Calculated properties

| compound | system | functional | mean distance to the nearest neighbour [Å] | height between the outermost atoms [Å] | distance from a replaced site to the nearest atom of the rest of the film [Å] |
|---|---|---|---|---|---|
| ordered W0.5Mo0.5 | slab model of the (100) surface, t ≈ 8 Å, outermost Mo atoms replaced with Re | PBE | 2.650 | 6.046 | 2.618 |